According to r2SCAN, Pb3SSe2 [P-3m1, trigonal] (biaxially strained by +1.5% in the (0001) plane) has a perpendicular strain ε⊥ along the (0001) normal of -1.572 %.

According to r2SCAN, InAlO3 [R3c, rhombohedral] (biaxially strained by -0.5% in the (0001) plane) has a perpendicular strain ε⊥ along the (0001) normal of 0.351 %.

According to r2SCAN, LaCuO3 [R-3c] (-1% biaxial strain in the (0001) plane) has a perpendicular strain ε⊥ along the (0001) normal of 0.866 %.

At the r²SCAN+rVV10 level, Ga5N4Sb [R3m, rhombohedral] (biaxially strained by +0.5% in the (0001) plane) shows a perpendicular strain ε⊥ along the (0001) normal of -0.164 %.

According to r2SCAN, Mg3Pd4Ga2 [P-3m1] (-1.2% biaxial strain in the (0001) plane) has a perpendicular strain ε⊥ along the (0001) normal of 0.924 %.

At the HSE06 level, Ga3AlAs3Sb [R3m, rhombohedral] (biaxially strained by -1.2% in the (0001) plane) shows a perpendicular strain ε⊥ along the (0001) normal of 0.569 %.

At the r2SCAN level, In2Al4P3Sb3 [P3m1, trigonal] (biaxially strained by -1% in the (0001) plane) shows a perpendicular strain ε⊥ along the (0001) normal of 0.514 %.

At the PBEsol level, CrMoCN [P3m1] (+1% biaxial strain in the (0001) plane) shows a perpendicular strain ε⊥ along the (0001) normal of -0.460 %.

At the r2SCAN level, UBi2O6 [P-3m1, trigonal] (biaxially strained by +0.5% in the (0001) plane) shows a perpendicular strain ε⊥ along the (0001) normal of -0.513 %.

At the r²SCAN+D3(BJ) level, Sb3AsS3 [R-3m, rhombohedral] (biaxially strained by +0.75% in the (0001) plane) shows a perpendicular strain ε⊥ along the (0001) normal of -1.090 %.

According to HSE06, MgCd6S7 [R3m, rhombohedral] (biaxially strained by -0.75% in the (0001) plane) has a perpendicular strain ε⊥ along the (0001) normal of 0.686 %.

According to HSE06+D3, ZrTiSe2H2Br2 [R3m, rhombohedral] (biaxially strained by -1.5% in the (0001) plane) has a perpendicular strain ε⊥ along the (0001) normal of 0.494 %.

According to r2SCAN, TaMoCN [P3m1, trigonal] (biaxially strained by -1% in the (0001) plane) has a perpendicular strain ε⊥ along the (0001) normal of 0.461 %.

At the r2SCAN level, Hf3Ti3CoSeS [P-6, hexagonal] (biaxially strained by +1.6% in the (0001) plane) shows a perpendicular strain ε⊥ along the (0001) normal of -1.370 %.

At the r2SCAN level, Ca4Ni4Si3Ge [R3, rhombohedral] (biaxially strained by +1.5% in the (0001) plane) shows a perpendicular strain ε⊥ along the (0001) normal of -1.232 %.

According to r2SCAN, Co2AlSi2 [P-3m1, trigonal] (biaxially strained by -1% in the (0001) plane) has a perpendicular strain ε⊥ along the (0001) normal of 0.533 %.

According to r²SCAN+D3(BJ), NbPt3S8 [P-3m1, trigonal] (biaxially strained by +1.2% in the (0001) plane) has a perpendicular strain ε⊥ along the (0001) normal of -1.786 %.

According to r²SCAN+D3(BJ), HfTaSe4 [P-3m1, trigonal] (biaxially strained by +1.5% in the (0001) plane) has a perpendicular strain ε⊥ along the (0001) normal of -0.673 %.

At the r²SCAN+D3(BJ) level, Zr3S2Se2Te2 [P-3m1, trigonal] (biaxially strained by -1% in the (0001) plane) shows a perpendicular strain ε⊥ along the (0001) normal of 0.559 %.

At the r2SCAN level, La6UO12 [R-3, rhombohedral] (biaxially strained by +1% in the (0001) plane) shows a perpendicular strain ε⊥ along the (0001) normal of -0.759 %.

According to r²SCAN+D3(BJ), TiSe2 [R-3m] (+2.4% biaxial strain in the (0001) plane) has a perpendicular strain ε⊥ along the (0001) normal of -1.284 %.

At the r2SCAN level, MgPb3Sn2S6 [P3m1, trigonal] (biaxially strained by -1.5% in the (0001) plane) shows a perpendicular strain ε⊥ along the (0001) normal of 1.415 %.

At the r2SCAN level, Pb7S3Se3Te [R3m, rhombohedral] (biaxially strained by +1% in the (0001) plane) shows a perpendicular strain ε⊥ along the (0001) normal of -1.040 %.

At the r2SCAN level, YNi2Ga [P63/mmc] (-3% biaxial strain in the (0001) plane) shows a perpendicular strain ε⊥ along the (0001) normal of 2.698 %.